Calculated properties

r2SCAN+rVV10 predicts that the etch step (*O)3SiF + HF(g) + HF(g) → (*O)2SiF2 + *OH + HF(g) (HF breaking the Si-O back bond, with a second HF as the proton's relay; once the site has reacted with 1 HF) on bare α-quartz SiO2(0001) closed by siloxane bridges (supercell cross-section 1.44 nm²) has a product Si-F bond length (new bond) of 1.57 Å and a product O-H bond length (new bond) of 0.96 Å.